{"compound": "HfVGe", "space_group": "P4/nmm, #129", "method": "HSE06", "N(E) within ~0.4 eV of EF [states/eV per atom]": 0.324}
{"compound": "Hf2Zr3VN6", "space_group": "P-62m, #189", "method": "PBEsol+SOC", "N(E) within ~0.4 eV of EF [states/eV per atom]": 0.385, "highest spin magnetic moment among all atomic sites [μ_B]": 0.638, "largest single-atom μ_orb (magnitude) [μ_B]": 0.006}
{"compound": "Cr3Mo2WB6", "space_group": "C2, #5", "system": "on the lattice of Ta3Mo2WB6", "method": "HISS", "N(E) within ~0.4 eV of EF [states/eV per atom]": 0.379}
{"compound": "CaY2Al9", "space_group": "R-3m, #166", "method": "revTPSS", "N(E) within ~0.4 eV of EF [states/eV per atom]": 0.471}
{"compound": "Sc8Zr2LiZn", "space_group": "I4/mmm, #139", "method": "r²SCAN+SOC", "N(E) within ~0.4 eV of EF [states/eV per atom]": 1.276}
{"compound": "MnFeAgAl3", "space_group": "I4/mmm, #139", "method": "AM05", "N(E) within ~0.4 eV of EF [states/eV per atom]": 0.738, "electron spin polarization in an energy window around EF [%]": -56.39, "highest spin magnetic moment among all atomic sites [μ_B]": 1.814}
{"compound": "Cu6TeSe6", "space_group": "R-3m, #166", "method": "r2SCAN", "N(E) within ~0.4 eV of EF [states/eV per atom]": 0.425}
{"compound": "PbP", "space_group": "C2/m, #12", "method": "rVV10", "N(E) within ~0.4 eV of EF [states/eV per atom]": 0.473}
{"compound": "Hf2TaReS4Se4", "space_group": "C2/m, #12", "method": "r²SCAN+D3(BJ)", "N(E) within ~0.4 eV of EF [states/eV per atom]": 0.465}
{"compound": "AgAu", "space_group": "Pmma, #51", "method": "HSEsol", "N(E) within ~0.4 eV of EF [states/eV per atom]": 0.237, "highest phonon frequency at q = 0 for the cell used in the calculation [1/cm]": 171.1}
{"compound": "Y3AlN", "space_group": "Pm-3m, #221", "method": "HSE06", "N(E) within ~0.4 eV of EF [states/eV per atom]": 0.316}
{"compound": "LaYBi", "space_group": "Fmmm, #69", "method": "r2SCAN", "N(E) within ~0.4 eV of EF [states/eV per atom]": 0.890}
{"compound": "PbCdSn2TeSe3", "space_group": "Pmmm", "method": "HSE06", "N(E) within ~0.4 eV of EF [states/eV per atom]": 0.059, "ΔH_mix relative to PbCdSn2Se4 (Pmmm) and PbCdSn2Te4 (Pmmm) [meV per atom]": 13.16}
{"compound": "spinel CuGa2O4", "space_group": "Fd-3m", "method": "r2SCAN", "N(E) within ~0.4 eV of EF [states/eV per atom]": 0.422, "electron spin polarization in an energy window around EF [%]": -97.25, "highest spin magnetic moment among all atomic sites [μ_B]": 0.659}
{"compound": "Cu2ZrTe3", "space_group": "C2/m", "system": "at 8 GPa", "method": "LDA", "N(E) within ~0.4 eV of EF [states/eV per atom]": 0.166}
{"compound": "Co2RhNi3Zn6", "space_group": "Immm, #71", "method": "HSEsol", "N(E) within ~0.4 eV of EF [states/eV per atom]": 0.332}
{"compound": "Pd3Ag2AuO6", "space_group": "P2/m, #10", "method": "HSE06", "N(E) within ~0.4 eV of EF [states/eV per atom]": 0.239, "highest phonon frequency at q = 0 for the cell used in the calculation [1/cm]": 634.3, "ΔH_mix relative to PdAgO2 (Pmmm) and PdAuO2 (Pmmm) [meV per atom]": -57.55}
{"compound": "TaWN2", "space_group": "P-6", "method": "MS0", "N(E) within ~0.4 eV of EF [states/eV per atom]": 0.432}
{"compound": "modified-fluorite RuO2", "method": "r²SCAN+rVV10", "N(E) within ~0.4 eV of EF [states/eV per atom]": 0.500}
{"compound": "Nb4Co3Ir", "space_group": "I4/mmm", "method": "HSE06", "N(E) within ~0.4 eV of EF [states/eV per atom]": 0.779, "G_Hill [GPa]": 68.69, "VRH-averaged elastic modulus E [GPa]": 188.1, "highest phonon frequency at q = 0 for the cell used in the calculation [1/cm]": 273.8, "ΔH_mix relative to NbIr (P4/mmm) and NbCo (P4/mmm) [meV per atom]": 16.52, "νH": 0.369}
{"compound": "Hf2PdAu3", "space_group": "P4mm, #99", "method": "r²SCAN+SOC", "N(E) within ~0.4 eV of EF [states/eV per atom]": 0.264}
{"compound": "rock-salt SnP", "method": "HLE17", "remark": "doubtful", "N(E) within ~0.4 eV of EF [states/eV per atom]": 0.371}
{"compound": "Ta2WZn", "space_group": "P4/mmm, #123", "method": "WC", "N(E) within ~0.4 eV of EF [states/eV per atom]": 0.496}
{"compound": "Sc4Ti4SiGe3", "space_group": "I4mm", "method": "LDA", "N(E) within ~0.4 eV of EF [states/eV per atom]": 0.924}